DFT results

Q: What does ωB97M-V/SMD//B3LYP-D4 with no outer waters give for [CoF5(OH)]³⁻(aq) (octahedron, 2S+1 = 5) (remark: a species may have a lower form)?
A: The minimum Co–F Wiberg bond order is 0.23, the WBI_max(Co–F) is 0.30 and the bond order between cobalt and coordinated OH⁻ from Wiberg analysis is 0.46.